When Sr2BiH [P4/nmm, tetragonal] is calculated with r2SCAN+rVV10 shifted to the HSE06 gap, the calculated E_onset − Eg is 0.40 eV, the optical absorption edge at 10 μm⁻¹ (direct transitions only) is 2.45 eV, the direct absorption coefficient at 589 nm is 4.5 per μm and the photovoltaic efficiency limit of a 0.5 μm film from direct optical transitions is 20.1 %.